First-principles data

Cu replacing Hf (Cu(Hf)) in baddeleyite-type HfO2 (charge -2, spin 1/2, about C1 symmetry, nucleus: Hf with 7 O at 2.01 to 2.27 Å, 3.6 Å from the atom with the most spin) was studied in r2SCAN on HSE06 geometries (remark: hardly checked against measurements for such a metal; the isotropic part lacks core polarization), where its Hf-177 isotropic HFCC equals 9.26 MHz and its axial part (A∥ − A_iso)/2 of the ¹⁷⁷Hf hyperfine tensor equals 0.72 MHz.